Computed values

PBEsol+SOC predicts that Pd4Cu3Sn2 in No. 12 has a D(E) averaged from about 0.2 eV below to about 0.2 eV above E_F of 0.281 states/eV per atom.
PET-MAD-S 1.6 (machine-learned potential) gives ZnAl2SiN4 in No. 121 (lattice parameters set to ZnAl2GeN4 values) a bulk modulus K of 166 GPa.
HSE06+D3 gives ScOI in C2/m (-1% biaxial strain in the (100) plane) a computed smallest direct gap of 3.405 eV, an energy relative to the unstrained structure of 2.390 meV atom⁻¹ and a mean biaxial stress (tension positive) of -1.610 GPa.
HSE06 predicts that M-type LuTaO4 (ε_biax = -0.5% in the (001) plane) has a m_e* of 1.43 mₑ.